Compound & Symmetry & Case & Theory & Remark & Lattice thermal conductivity κ$_L$ at 200 K [W/(m K)] & Lattice thermal conductivity κ$_L$ at 400 K [W/(m K)] & Lattice thermal conductivity κ$_L$ at 600 K [W/(m K)] \\
\hline
4H-SiC & - & aluminum-on-carbon substitution, 4H, Al on the C(h) site, off-center (interstitial–vacancy-like), q = +4, 1 unpaired electron, 1×10²⁰ cm⁻³, no free-carrier scattering, direction-averaged & PBEsol (partly with r2SCAN force constants) + T-matrix and Boltzmann transport & the same calculation in r2SCAN missed its lab check on dopants that give free carriers; the defect's scattering is probably a little low; leaves out scattering by the defect's spin or reorientation; rough, as its electronic state depends on the k-points; sensitive to a small gap between the defect's levels & 178 & 91.0 & 66.0 \\
zinc-blende InP & F$\bar{4}$3m & nickel at an interstitial site, defect charge +1, spin moment 1 μ$_B$, 1×10²⁰ defects per cm³, phonon-electron scattering not included & r2SCAN + T-matrix and Boltzmann transport & this method missed its lab check on dopants that give free carriers; the defect's scattering is probably a little low; leaves out scattering by the defect's spin or reorientation & 35.5 & 20.1 & 14.1 \\
zinc-blende GaSb & F-43m & vacancy on Sb's site, charge +1, no free-carrier scattering, 1e20 defects/cm³ & r2SCAN + T-matrix and Boltzmann transport & this method missed its lab check on dopants that give free carriers; the defect's scattering is probably a little low; a lower structure may have been missed; this charge state may not be the stable one & 12.2 & 8.10 & 6.22 \\
alpha-Al2O3 & R-3c & interstitial Fe, charge +3, 1 unpaired electron, no free-carrier scattering, 1e20 defects/cm³, averaged over directions & r2SCAN + T-matrix and Boltzmann transport & this method missed its lab check on dopants that give free carriers; the defect's scattering is probably a little low; leaves out scattering by the defect's spin or reorientation & 46.7 & 21.3 & 14.7 \\
wurtzite GaN & P6$_3$mc & cobalt-on-gallium substitution, charge state +2, free-carrier scattering neglected, defect concentration 1 × 10²⁰ cm⁻³, directionally averaged & PBEsol (partly with r2SCAN force constants) + T-matrix and Boltzmann transport & the same calculation in r2SCAN missed its lab check on dopants that give free carriers; the defect's scattering is probably a little low; the change in the bonds probably reaches beyond the atoms calculated; from a small supercell, whose images affect the defect strongly & 250 & 111 & 73.4 \\
zinc-blende InAs & - & molybdenum-on-indium substitution, defect charge +1, spin moment 2 μ$_B$, concentration 1·10²⁰ cm⁻³, neglecting scattering by free electrons and holes & PBEsol (partly with r2SCAN force constants) + T-matrix and Boltzmann transport & the same calculation in r2SCAN missed its lab check on dopants that give free carriers; the defect's scattering is probably a little low; leaves out scattering by the defect's spin or reorientation; the host's gap nearly or wholly closes in this functional & 21.5 & 10.9 & 7.00 \\
alpha-Ga$_2$O$_3$ & R$\bar{3}$c & zinc at an interstitial site, charge state +2, free-carrier scattering neglected, defect concentration 1 × 10²⁰ cm⁻³, directionally averaged & r2SCAN + T-matrix and Boltzmann transport & this method missed its lab check on dopants that give free carriers; the defect's scattering is probably a little low & 20.1 & 10.0 & 6.83 \\
zinc-blende ZnSe & - & fluorine-on-selenium substitution, 1E20 defects/cm3 of charge +1, F relaxes away from the ideal site, phonon scattering by carriers not included & r2SCAN + T-matrix and Boltzmann transport & this method missed its lab check on dopants that give free carriers; the defect's scattering is probably a little low; rough, as a distortion around the defect is nearly unstable & 11.5 & 6.99 & 5.00 \\
diamond cubic Si & Fd-3m & interstitial B, charge -1, no free-carrier scattering, 1e20 defects/cm³ & r2SCAN + T-matrix and Boltzmann transport & this method missed its lab check on dopants that give free carriers; rough, as its electronic state depends on the k-points & 106 & 58.4 & 41.8 \\
GaInZnO$_4$ & R3m & platinum-on-gallium substitution, ordered supercell, q = 0, 1 unpaired e⁻, 1×10²⁰ defects/cm³, averaged over all directions & r2SCAN + T-matrix and Boltzmann transport & this method missed its lab check; leaves out scattering by the defect's spin or reorientation; the real, disordered material conducts heat much less well & 23.5 & 12.0 & 8.13 \\
BN & F$\bar{4}$3m & titanium at an interstitial site, neutral charge state, defect density 1×10²⁰ cm⁻³ & r2SCAN + T-matrix and Boltzmann transport & this method missed its lab check & 479 & 222 & 186 \\
baddeleyite (ZrO$_2$) & - & iron at an interstitial site, orientation-averaged, defect charge +3, spin moment 3 μ$_B$, concentration 1·10²⁰ cm⁻³, neglecting scattering by free electrons and holes & PBEsol (partly with r2SCAN force constants) + T-matrix and Boltzmann transport & the same calculation in r2SCAN missed its lab check on dopants that give free carriers; the defect's scattering is probably a little low; leaves out scattering by the defect's spin or reorientation; the host's anharmonic force constants fit less well than usual & 12.6 & 6.82 & 4.91 \\